Simulation summary

[HSE06@PBE] Ga5AlAs6 (Cm), +1% biaxial strain in the (001) plane: computed E_gap = 1.2 eV
[GGA-PBEsol] Fe2PtNi (Pmmm), -1.2% uniaxial strain along [010]: first-shell Pt bond distance (max.) = 2.619 angstrom, average transverse strain = 0.411 %
[r²SCAN] InSb (Fm-3m), on the lattice of InAs: density of electronic states g(E) within roughly 0.2 eV on either side of the Fermi level = 0.471 states/eV per atom, mean Fermi velocity ⟨vF⟩ = 11.11 10⁵ m/s
[GGA-PBEsol] MgAu2SnS4 (I-4): computed E_gap = 0.0 eV
[GGA-PBEsol] ordered HgTe0.6S0.4 (I4/mmm): volume = 25 Å^3/atom
[GGA-PBEsol] Y2Al5N7 (R-3m): volume = 10 Å^3/atom
[GGA-PBEsol] Sr2CdWS6 (I4/m): volume = 22 Å^3/atom
[GGA-PBEsol] PbSiGe2 (P3m1), -1.5% uniaxial strain along [11-20]: density of electronic states g(E) within roughly 0.2 eV on either side of the Fermi level = 0.147 states/eV per atom, strain energy = 1.687 meV/atom, σ (uniaxial, tension positive) = -1.316 GPa